formula, space group, system, theory, remark, result
Sr2MnO3F, P4/nmm, "(100) surface plane, 7.6 Å film", r2SCAN meta-GGA, not the ground state, nearest-neighbor distance averaged over all atoms 2.137 angstrom; slab thickness between the outermost nuclei 7.666 angstrom; closest atom–atom distance 1.781 angstrom
Sc2As, P-62m, -, r2SCAN meta-GGA, -, formation enthalpy -1.09 eV/atom
Y5Si3, P63/mcm, "Ba substituting for Y (15-fold site), 1 in 20", DFT (PBEsol), -, ΔE_sub 1.66 eV
ordered Hf0.5Zr2.5Ru2, P4/mmm, "(110) surface plane, 6.9 Å film", HSE06 hybrid DFT, -, calculated electronic band gap 0.00 eV
Ba2CuGa7, C222, -, r2SCAN meta-GGA, -, a-axis length 6.349 angstrom; b-axis lattice constant 19.09 angstrom; c lattice constant 10.78 angstrom
L12 TiAl3, Pm-3m, "Pb substitutional on Ti, 1 in 8", r2SCAN+SOC, -, N(E) within ~0.4 eV of EF 0.516 states/eV per atom
La2GaAlSi4, Amm2, -, r2SCAN meta-GGA, doubtful, mixing energy relative to La2GaAl5 and La2GaSi5 in the Amm2 structure -3.353 meV per atom
Mg2Cd2SeTe3, R3m, "neutral Se self-interstitial, 32-atom cell", vdW-DF2, -, calculated largest gap near EF 0.699 eV; calculated highest occupied to lowest unoccupied eigenvalue gap 0.699 eV
LaPtNi2, C2/m, "neutral vacant Ni site, 36-atom cell, from the pure elements", MACE-MPA-0 (machine-learned potential), -, formation energy E_f 1.17 eV
Cd2OSe, I-42d, -, r2SCAN meta-GGA, -, volume 21.8 Å³/atom
Nb8Ru, -, "slab model of the (101) surface, about 9 Å thick ({310} on the underlying cubic axes)", HSEsol, doubtful: this k-mesh is coarse for a metal, vacuum work function 3.64 eV
Zr2Ag2In3Sn, Fmmm, -, r2SCAN+rVV10, -, N(E) within ~0.4 eV of EF 0.330 states/eV per atom; mixing energy relative to ZrAgIn2 and ZrAgSn2 in the P4/mmm structure -18.99 meV per atom